Formula  Symmetry  experimental value  Method  net magnetization [Bohr magnetons per atom]
orthorhombic Fe<sub>2</sub>O<sub>3</sub>  Pnnm, no. 58  Fe2O3 (γ): saturation moment per atom 0.46 μB (0 K)  r²SCAN+U  0.00
monoclinic Ag<sub>3</sub>KF<sub>3</sub>  C2/m, no. 12  -  r2SCAN meta-GGA  0.00
orthorhombic Mn<sub>3</sub>Sr<sub>4</sub>O<sub>9</sub>  Imm2, no. 44  -  r²SCAN+U  0.00
tetragonal MnHg<sub>2</sub>Na<sub>2</sub>S<sub>4</sub>  P4<sub>2</sub>/n, no. 86  -  DFT (PBE)  0.00